First-principles data

Ba₂SnBi₂ in P4/mbm, #127 was studied in PET-OMAD-S (machine-learned potential), where its volume equals 36.7 Å³ per atom.
NbPd in P4/mmm, #123 was studied in PET-MAD-S 1.6 (machine-learned potential), where its volume equals 16.1 Å³ per atom.
WIr₈ in I4/mmm, #139 was studied in r2SCAN, where its volume equals 14.3 Å³ per atom.
Within PET-OMAD-S (machine-learned potential), RhAuCu₂ in P4/mmm, #123 is found to have a volume of 13.3 Å³ per atom.